DFT results

According to r²SCAN, YMg2Ga3 (P-3m1) has a closest Mg–Ga contact distance of 2.84 Å and a closest Y–Ga contact distance of 3.00 Å. At the r²SCAN+rVV10 level, K1 Po2 Y1 (R-3m, no. 166) shows a closest Y–Po contact distance of 3.18 Å and a closest K–Po contact distance of 3.54 Å. According to r²SCAN, Ag1 Ba6 Ga2 (Immm, no. 71) has a shortest Ga–Ga distance of 2.54 Å, a closest Ba–Ga contact distance of 3.25 Å and a closest Ba–Ag contact distance of 3.54 Å. At the r²SCAN level, In4 Pt1 Rh1 (P4/mmm, no. 123) shows a closest Rh–In contact distance of 2.74 Å and a closest Pt–In contact distance of 2.77 Å. At the r²SCAN level, SrPd2P4 (Fddd) shows a shortest P–P distance of 2.21 Å, a closest Pd–P contact distance of 2.38 Å and a closest Sr–P contact distance of 3.20 Å. At the r²SCAN level, Sr3Ir2Sn2 (Pbcm) shows a closest Ir–Sn contact distance of 2.70 Å, a closest Sr–Ir contact distance of 3.05 Å and a closest Sr–Sn contact distance of 3.23 Å. According to r²SCAN, In1 S5 Sr2 Ti1 (Cmc2_1, no. 36) has a closest Ti–S contact distance of 2.35 Å, a closest In–S contact distance of 2.39 Å and a closest Sr–S contact distance of 2.95 Å. At the r²SCAN+rVV10 level, Sr2LaAl2Sb4 (C2/m) shows a closest Al–Sb contact distance of 2.69 Å, a closest La–Sb contact distance of 3.22 Å and a closest Sr–Sb contact distance of 3.41 Å. At the r²SCAN level, DyCu2Si2 (I4/mmm) shows a shortest Si–Si distance of 2.34 Å, a closest Cu–Si contact distance of 2.37 Å and a closest Dy–Si contact distance of 3.03 Å. At the r²SCAN level, Al2 Ti2 Zr1 (P4/mbm, no. 127) shows a shortest Al–Al distance of 2.58 Å, a closest Ti–Al contact distance of 2.68 Å and a closest Zr–Al contact distance of 2.98 Å. According to r²SCAN, Al3 Cu2 Sr1 (Cmcm, no. 63) has a closest Cu–Al contact distance of 2.48 Å and a closest Sr–Al contact distance of 3.31 Å. According to r²SCAN, Ba1 H4 Rb2 (I-42d, no. 122) has a closest Ba–H contact distance of 2.78 Å and a closest Rb–H contact distance of 2.85 Å. According to r²SCAN, C6 Cu1 Fe1 K2 N6 (C2/m, no. 12) has a closest C–N contact distance of 1.17 Å, a closest Fe–C contact distance of 1.87 Å, a closest Cu–N contact distance of 1.98 Å and a closest K–N contact distance of 2.82 Å. At the r²SCAN level, Sc2Ir6C (Fm-3m) shows a closest Ir–C contact distance of 2.05 Å and a closest Sc–Ir contact distance of 2.82 Å. At the r²SCAN+U level, N1 O5 Pu3 (C2/c, no. 15) shows a closest Pu–N contact distance of 2.21 Å and a closest Pu–O contact distance of 2.29 Å. According to r²SCAN, Ba1 Cu2 H4 (Cc, no. 9) has a closest Cu–H contact distance of 1.66 Å and a closest Ba–H contact distance of 2.58 Å. According to r²SCAN, Bi2 O4 Sr1 (I4_1, no. 80) has a closest Bi–O contact distance of 2.10 Å and a closest Sr–O contact distance of 2.54 Å. At the r²SCAN level, ScInO3 (P63/mmc) shows a closest Sc–O contact distance of 1.98 Å and a closest In–O contact distance of 2.23 Å. At the r²SCAN level, Al1 Ru1 Sc1 (Imma, no. 74) shows a closest Ru–Al contact distance of 2.56 Å and a closest Sc–Ru contact distance of 2.77 Å. According to r²SCAN, Ag1 Ca1 In4 (Cmcm, no. 63) has a closest Ag–In contact distance of 2.80 Å, a shortest In–In distance of 3.04 Å and a closest Ca–In contact distance of 3.20 Å. At the r²SCAN level, C3 N3 P2 Zr8 (P-3m1, no. 164) shows a closest Zr–C contact distance of 2.29 Å, a closest Zr–N contact distance of 2.30 Å and a closest Zr–P contact distance of 2.63 Å. According to r²SCAN+rVV10, CH5FO4PSc (P2_12_12_1, no. 19) has a closest H–O contact distance of 0.97 Å, a closest H–C contact distance of 1.09 Å, a closest P–O contact distance of 1.53 Å and a closest Sc–F contact distance of 2.02 Å. According to r²SCAN, C1 Te1 Y2 (P6_3/mmc, no. 194) has a closest Y–C contact distance of 2.58 Å and a closest Y–Te contact distance of 3.12 Å. At the r²SCAN level, Ra2EuTeO6 (Fm-3m) shows a closest Te–O contact distance of 1.96 Å, a closest Eu–O contact distance of 2.38 Å and a closest Ra–O contact distance of 3.08 Å.